First-principles data

compound & symmetry & theory & strongest infrared line [cm-1] & strongest infrared line's intensity [km/mol] & total infrared intensity [km/mol] & highest polar longitudinal frequency [cm-1] \\
\hline
RuCaO$_{4}$ & P-1, No. 2 & r²SCAN and HSE06 & 674 & 977 & 4363 & 863 \\